Simulation summary

## Sb adatom on free-standing monolayer InSe
HSE06 results
remark: such sites, shapes and spins missed their lab check
height of the Sb atom above the sheet's outer atomic plane (charge +1): 2.31 Å
Bader charge of the Sb atom (charge +1): 0.49 e
net spin moment (charge 0): 3 μB
net spin moment (charge -1): 0.0 μB
distance from the Sb atom to its nearest neighbour, Se (charge -1): 2.53 Å
Bader charge of the Sb atom (charge -1): 0.14 e

## Sb adatom on freestanding monolayer 1T-ZrSe2
HSE06 results
remark: such sites, shapes and spins missed their lab check
height of the Sb atom above the sheet's outer atomic plane (charge +1): 1.59 Å
Bader charge of the Sb atom (charge +1): 0.58 e
net spin moment (charge 0): 1 μB
distance from the Sb atom to its nearest neighbour, Se (charge 0): 2.55 Å
height of the Sb atom above the sheet's outer atomic plane (charge 0): 1.74 Å
Bader charge of the Sb atom (charge 0): 0.30 e